| Formula | Theory | Remark | Result |
|---|---|---|---|
| potassium chloride (110) (Fm$\bar{3}$m) on zinc tin antimonide (110) (I$\bar{4}$2d), lattice match 2 | r2SCAN+rVV10 | - | work of separation 0.453 J/m²; shortest distance across 2.68 Å; interface dipole -1.67 eV |
| lanthanum (111) bonded to Al-terminated 211 MAX-type Ti$_2$AlC (0001) | r2SCAN+rVV10 | - | work of separation 2.38 J/m²; work of adhesion (at most twice the metal's surface energy) 1.70 J/m²; contact angle 0 degrees; spacing 2.54 Å |
| lanthanum (111) (Fm$\bar{3}$m) on calcium fluoride (111) (Fm$\bar{3}$m) | r2SCAN+rVV10 | this method failed a lab check: work of separation | work of separation 0.859 J/m² |
| ruthenium dioxide (100) (P4$_2$/mnm) on zirconium trialuminide (001) (I4/mmm), lattice match 2 | r2SCAN+rVV10 | - | work of separation 5.25 J/m²; shortest distance across 1.78 Å; contact potential 1.62 eV |
| copper aluminum disulfide (110) (I$\bar{4}$2d) on Y$_3$TaO$_7$ (100) (C222$_1$) | r2SCAN+rVV10 | - | work of separation 1.03 J/m²; shortest distance across 1.74 Å; interface dipole 1.95 eV |
| InGaAs$_2$ (001) (P$\bar{4}$m2) [zincblende (100)] on copper antimony disulfide (001) (Pnma) | r2SCAN+rVV10 | - | work of separation 0.641 J/m²; shortest distance across 2.60 Å; interface dipole 0.178 eV |
| xenon (110) (Fm$\bar{3}$m) on zinc gallate (110) (Fd$\bar{3}$m) | r2SCAN+rVV10 | - | work of separation 0.297 J/m²; shortest distance across 3.28 Å; interface dipole -0.720 eV |
| R-3c Al2O3(0001) on R-3m Sb2Te3(0001) | r2SCAN+rVV10 | - | work of separation 0.370 J/m²; shortest distance across 2.95 Å; interface dipole 0.789 eV |
| nickel (111) (Fm$\bar{3}$m) on SrAgP (0001) (P6$_3$/mmc) | r2SCAN+rVV10 | this method failed a lab check: work of separation | work of separation 2.36 J/m² |
| ditantalum silicide (101) (I4/mcm) on aluminum nitride (10$\bar{1}$0) (P6$_3$mc) | r2SCAN+rVV10 | this method failed a lab check: work of separation | work of separation 2.43 J/m² |
| lanthanum tantalate (001) (P2$_1$/c) on potassium chloride (110) (Fm$\bar{3}$m) | r2SCAN+rVV10 | - | work of separation 0.537 J/m²; shortest distance across 2.57 Å; interface dipole 0.508 eV |
| Gd$_3$BiO$_3$ (100) (C2/m) on gallium phosphide (100) (F$\bar{4}$3m) | r2SCAN+rVV10 | - | work of separation 1.09 J/m²; shortest distance across 1.90 Å; interface dipole -0.986 eV |
| potassium hydride (100) (Fm$\bar{3}$m) on barium stannate (100) (Pm$\bar{3}$m) | r2SCAN+rVV10 | - | work of separation 2.21 J/m²; shortest distance across 1.90 Å; interface dipole -2.67 eV |
| R-3c Al2O3(0001) on Fddd RuGa2(001) | r2SCAN+rVV10 | - | work of separation 1.47 J/m²; shortest distance across 2.49 Å; interface dipole -0.868 eV |
| P4mm BaTiO3(100) on P-3m1 La2O2S(01-11), fit 2 | r2SCAN+rVV10 | - | work of separation 1.55 J/m²; shortest distance across 1.94 Å; interface dipole 1.03 eV |
| magnesium (0001) (P6$_3$/mmc) on tungsten (111) (Pm$\bar{3}$n) | r2SCAN+rVV10 | - | work of separation 2.99 J/m²; shortest distance across 2.67 Å; contact potential -0.633 eV |